| formula | case | functional | remark | result |
|---|---|---|---|---|
| SiHCl3* → SiHCl2* + Cl* on Co/Si-terminated CoSi(100) with 1.9 Cp/nm² preadsorbed | cell cross-section 1.56 nm^2 | harmonic transition-state theory on r²SCAN+rVV10//rev-vdW-DF2 | the same calculation in rev-vdW-DF2 missed its lab check on clean surfaces' barriers; DFT didn't follow the whole path; the slab's lower magnetic state isn't used | base-10 logarithm of the forward reaction rate constant in s⁻¹ at 200 °C 9.2; base-10 logarithm of the forward reaction rate constant in s⁻¹ at 300 °C 9.8; base-10 logarithm of the forward reaction rate constant in s⁻¹ at 400 °C 10.1; log10(k_rev/s⁻¹) at 300 °C, per site at unit coverages -3.4 |
| reaction Sc(Me-amd)Cp2* → Sc(Me-amd)(Cp)* + (Cp)* on Al/Sc-terminated Al3Sc(111) precovered with 6.9 CH3 per nm² | 2.03 nm² cell, Me-amd: N,N'-dimethylacetamidinate | harmonic transition-state theory on rev-vdW-DF2 | this method missed its lab check on clean surfaces' barriers; only an estimate, as no saddle converged; may be too fast, as any rise to the separated fragments isn't counted | base-10 logarithm of the forward reaction rate constant in s⁻¹ at 200 °C -8.0; base-10 logarithm of the forward reaction rate constant in s⁻¹ at 300 °C -4.6; base-10 logarithm of the forward reaction rate constant in s⁻¹ at 400 °C -2.1; log10(reaction probability per collision from the gas) at 300 °C, site blocking by the layer ignored -18.0 |
| fragmentation of surface-bound CH3C(CH2)N into CH3CN and CH2 adsorbates on Si-terminated CoSi2(111) after preadsorption of 2.7 × 10¹⁴ Co atoms/cm² | cell cross-section 1.12 nm^2 | harmonic transition-state theory on rev-vdW-DF2 | this method missed its lab check on clean surfaces' barriers | base-10 logarithm of the forward reaction rate constant in s⁻¹ at 200 °C -0.3; base-10 logarithm of the forward reaction rate constant in s⁻¹ at 300 °C 2.1; base-10 logarithm of the forward reaction rate constant in s⁻¹ at 400 °C 3.9; log10(k_rev/s⁻¹) at 300 °C, per site at unit coverages 5.5 |
| reaction [CH3][N]1[SiH]2[N]([CH3])[C]12[CH3]* → cyclo[C(CH3)N(CH3)SiHN(CH3)]* on Ni(111) | - | harmonic transition-state theory on optB88-vdW//rev-vdW-DF2 | the same calculation in rev-vdW-DF2 missed its lab check on barriers; it probably has a faster way to split; further bonds break past the saddle | base-10 logarithm of the forward reaction rate constant in s⁻¹ at 200 °C 4.1; base-10 logarithm of the forward reaction rate constant in s⁻¹ at 300 °C 5.3; base-10 logarithm of the forward reaction rate constant in s⁻¹ at 400 °C 6.2; common logarithm of the reaction probability per molecule striking the surface from the gas at 300 °C 0.0 |
| the reaction Ni(iPr-amd)2* → Ni(CH3CH(CH3)NC(CH2)NCH(CH3)CH3)(iPr-amd)* + H* on Ni/Si-terminated NiSi(111) precovered with 7.8 Ni per nm² | 1.54 nm² cell, iPr-amd: N,N'-diisopropylacetamidinate | harmonic transition-state theory on optB88-vdW//rev-vdW-DF2 | the same calculation in rev-vdW-DF2 missed its lab check on clean surfaces' barriers; the surface itself rearranges; close to its periodic image, so may depend on the cell's size; may be too fast, as any rise to the separated fragments isn't counted | base-10 logarithm of the forward reaction rate constant in s⁻¹ at 200 °C 5.9; base-10 logarithm of the forward reaction rate constant in s⁻¹ at 300 °C 7.1; base-10 logarithm of the forward reaction rate constant in s⁻¹ at 400 °C 8.0; common logarithm of the reaction probability per molecule striking the surface from the gas at 300 °C 0.0 |
| reaction Ru(chd)(CO)3* → Ru(CO)3* + chd* on Ru(0001) precovered with 3.8 CO per nm² | 1.59 nm² cell, chd: 1,3-cyclohexadiene | harmonic transition-state theory on optB88-vdW//rev-vdW-DF2 | the same calculation in rev-vdW-DF2 missed its lab check on clean surfaces' barriers; only an estimate, as no saddle converged; may be too fast, as any rise to the separated fragments isn't counted | base-10 logarithm of the forward reaction rate constant in s⁻¹ at 200 °C -3.2; base-10 logarithm of the forward reaction rate constant in s⁻¹ at 300 °C -0.3; base-10 logarithm of the forward reaction rate constant in s⁻¹ at 400 °C 1.8; log10(reaction probability per collision from the gas) at 300 °C, site blocking by the layer ignored 0.0 |
| reaction SiCl4* → SiCl3* + Cl* on Si-terminated ZrSi2(021) (axes c < a < b) | - | harmonic transition-state theory on optB88-vdW//rev-vdW-DF2 | the same calculation in rev-vdW-DF2 missed its lab check on barriers; DFT didn't follow the whole path | base-10 logarithm of the forward reaction rate constant in s⁻¹ at 200 °C 8.9; base-10 logarithm of the forward reaction rate constant in s⁻¹ at 300 °C 9.5; base-10 logarithm of the forward reaction rate constant in s⁻¹ at 400 °C 9.9; log10(k_rev/s⁻¹) at 300 °C, per site at unit coverages -4.4; common logarithm of the reaction probability per molecule striking the surface from the gas at 300 °C -2.5 |
| CHOH* → CH* + OH* on Al/Ru-terminated RuAl(110) | - | harmonic transition-state theory on optB88-vdW//rev-vdW-DF2 | the same calculation in rev-vdW-DF2 missed its lab check on barriers | base-10 logarithm of the forward reaction rate constant in s⁻¹ at 200 °C 13.0; base-10 logarithm of the forward reaction rate constant in s⁻¹ at 300 °C 13.1; base-10 logarithm of the forward reaction rate constant in s⁻¹ at 400 °C 13.1; log10(k_rev/s⁻¹) at 300 °C, per site at unit coverages 1.9 |
| reaction Al(CH3CH(CH2)CH3)F2* → AlF2* + CH3CH(CH2)CH3* on Al-terminated D023-ZrAl3(110) | - | harmonic transition-state theory on r²SCAN+rVV10//rev-vdW-DF2 | the same calculation in rev-vdW-DF2 missed its lab check on barriers | base-10 logarithm of the forward reaction rate constant in s⁻¹ at 200 °C 6.6; base-10 logarithm of the forward reaction rate constant in s⁻¹ at 300 °C 7.7; base-10 logarithm of the forward reaction rate constant in s⁻¹ at 400 °C 8.5; log10(k_rev/s⁻¹) at 300 °C, per site at unit coverages 11.9; common logarithm of the reaction probability per molecule striking the surface from the gas at 300 °C 0.0 |
| reaction Rh(EtCp)(chd)* + H* → Rh(chd)* + EtCpH* on Rh(211) | EtCpH: 1-ethylcyclopentadiene, chd: 1,3-cyclohexadiene | harmonic transition-state theory on r²SCAN+rVV10//rev-vdW-DF2 | the same calculation in rev-vdW-DF2 missed its lab check on barriers; an adsorbate's ring lies on the surface, and has nearly left its metal; the path may rise further; only an estimate, as no saddle converged; the slab's lower magnetic state isn't used | log10(kf/s⁻¹) at 200 °C, per site at unit coverages -18.5; log10(kf/s⁻¹) at 300 °C, per site at unit coverages -12.9; log10(kf/s⁻¹) at 400 °C, per site at unit coverages -8.9 |
| CH3CH2I* dissociation to C2H5* + I* on F/Ir(111) with 11.6 F atoms/nm² | cell cross-section 1.03 nm^2 | harmonic transition-state theory on rev-vdW-DF2 | this method missed its lab check on clean surfaces' barriers | base-10 logarithm of the forward reaction rate constant in s⁻¹ at 200 °C 9.3; base-10 logarithm of the forward reaction rate constant in s⁻¹ at 300 °C 10.0; base-10 logarithm of the forward reaction rate constant in s⁻¹ at 400 °C 10.5; log10(k_rev/s⁻¹) at 300 °C, per site at unit coverages 0.3 |
| the reaction SiF2N(CH3)2* → SiFN(CH3)2* + F* on Mo/Si-terminated tetragonal MoSi2(110) | - | harmonic transition-state theory on r²SCAN+rVV10//rev-vdW-DF2 | the same calculation in rev-vdW-DF2 missed its lab check on barriers | base-10 logarithm of the forward reaction rate constant in s⁻¹ at 200 °C 1.0; base-10 logarithm of the forward reaction rate constant in s⁻¹ at 300 °C 3.3; base-10 logarithm of the forward reaction rate constant in s⁻¹ at 400 °C 4.9; log10(k_rev/s⁻¹) at 300 °C, per site at unit coverages 9.0 |